Simulation summary

Within r²SCAN+rVV10, the (001) surface plane of Ac3SbP2 (space group Immm, no. 71) is found to have a γ_surf of 0.67 J/m2.

Within r2SCAN meta-GGA, the (100) surface of BaLaPt4 (space group F-43m) (another cut) is found to have a γ_surf of 1.15 J/m2.

Within r2SCAN meta-GGA, the (21-31) surface plane of Ga2PdLa6 (space group P-62m, no. 189) is found to have a γ_surf of 0.92 J/m2.

Within r2SCAN meta-GGA, the (01-15) surface plane of HfZnO3 (space group R-3c, no. 167) is found to have a γ_surf of 1.41 J/m2.

The (310) surface plane of ferroelastic tripotassium sodium diselenate (same facet, different termination) was studied in r2SCAN meta-GGA (remark: may be polar), where its γ_surf equals 0.74 J/m2.

The (211) surface plane of Pd3Th3Sb4 (space group I-43d, no. 220) was studied in r2SCAN meta-GGA (remark: may be polar), where its γ_surf equals 1.27 J/m2.

The (101) surface plane of gadolinium orthoaluminate (space group Pnma, no. 62) was studied in r2SCAN meta-GGA, where its γ_surf equals 0.90 J/m2.

The (103) surface plane of AlCr2 (space group I4/mmm, no. 139) was studied in r2SCAN meta-GGA, where its γ_surf equals 2.24 J/m2.

The (110) surface plane of BeMgSe2 (space group I-42d, no. 122) was studied in r²SCAN+rVV10, where its γ_surf equals 0.63 J/m2.

The (104) surface plane of CdHgCuTe3 (space group C2/m, no. 12) was studied in r²SCAN+rVV10, where its γ_surf equals 0.27 J/m2.

Within r2SCAN meta-GGA, the (101) surface plane of RuWV6 (space group I4/mmm, no. 139) is found to have a γ_surf of 3.21 J/m2.

The (11-20) surface of CuZnTeI (space group R3m) was studied in r²SCAN+rVV10, where its γ_surf equals 0.36 J/m2.

Within r2SCAN meta-GGA, the (101) surface plane of HfSiAs (space group Pnma, no. 62) is found to have a γ_surf of 1.17 J/m2.

Within r2SCAN meta-GGA, the (130) surface plane of Ag2Te2O7 (space group Imma, no. 74) is found to have a γ_surf of 0.88 J/m2.

Within r2SCAN meta-GGA, the (015) surface of SnGe2 (space group Imma) is found to have a γ_surf of 0.79 J/m2.

Within r2SCAN meta-GGA, the (10-13) surface plane of OsRe3Sc2 (space group P63/mmc, no. 194) is found to have a γ_surf of 2.71 J/m2.

The (100) surface plane of BeOsSi (space group Ama2, no. 40) was studied in r2SCAN meta-GGA (remark: may be polar), where its γ_surf equals 2.33 J/m2.

The (211) surface of Li2TiN2 (space group Ibca) was studied in r2SCAN meta-GGA, where its γ_surf equals 1.77 J/m2.

Within r2SCAN meta-GGA, the (20-21) surface plane of Pt3B (space group P6322, no. 182) is found to have a γ_surf of 1.60 J/m2.

The (001) surface plane of Sn10RhMg6SbO30 (space group Cm, no. 8) was studied in r2SCAN meta-GGA (remark: may be polar), where its γ_surf equals 1.20 J/m2.

Within r²SCAN+rVV10, the (0001) surface plane of CaSrN (space group P3m1, no. 156) (same facet, different termination) is found to have a γ_surf of 0.53 J/m2.

The (11-26) surface plane of Al3Co (space group P63/mmc, no. 194) (without spin polarization) was studied in r2SCAN meta-GGA, where its γ_surf equals 1.61 J/m2.

Within r2SCAN meta-GGA, the (10-12) surface of TaVN2 (space group P-6m2) is found to have a γ_surf of 3.14 J/m2.

The (0001) surface of Ni3Ga2Sn (space group P-6m2) (no spin) was studied in r2SCAN meta-GGA, where its γ_surf equals 1.32 J/m2.

Within r2SCAN meta-GGA, the (100) surface of CuAl5O8 (space group F-43m) (remark: may be polar) is found to have a γ_surf of 1.19 J/m2.

Within r2SCAN meta-GGA, the (010) surface plane of CoMnTi (space group Cmcm, no. 63) is found to have a γ_surf of 2.39 J/m2.

Within r²SCAN+rVV10, the (113) surface plane of silver monoiodide (space group P4/nmm, no. 129) (remark: perhaps lowered by a distortion) is found to have a γ_surf of 0.26 J/m2.

Within r²SCAN+rVV10, the (001) surface plane of Al5LiSb4Te2 (space group Cm, no. 8) (remark: may be polar) is found to have a γ_surf of 0.68 J/m2.

The (10-2) surface plane of AlSr3NaAs2Se2 (space group P2/m, no. 10) was studied in r²SCAN+rVV10, where its γ_surf equals 0.61 J/m2.

The (001) surface plane of SnZrTe (space group P4/nmm, no. 129) was studied in r²SCAN+rVV10, where its γ_surf equals 0.56 J/m2.

The (210) surface plane of AgTlS (space group Pnma, no. 62) was studied in r2SCAN meta-GGA, where its γ_surf equals 0.29 J/m2.

Within r2SCAN meta-GGA, the (11-23) surface plane of Co12Cr2La2Si3 (space group R-3m, no. 166) is found to have a γ_surf of 1.45 J/m2.